Computed values

Compound, System, Theory, Remark, Energy change on desorption of the gaseous product [eV]
OH-covered amorphous SiO2 (4.1 nm⁻²), "etch step (*O)3Si(OH) + HF(g) + H2O(g) → (*O)2SiF(OH) + *OH + H2O(g) (HF breaking the Si-O back bond, with H2O as the proton's relay), at a site where one Si atom starts bonded to O at 1.59, O at 1.61, O at 1.64, O at 1.65 Å, 1.45 nm² cell", HSE06-D3(BJ)//r²SCAN+rVV10, "not checked against measurements; a better way to the gas may need less; one patch of a glass that a learned potential made; one site of one small amorphous model; the surface is metastable, as it has a lower form", 0.74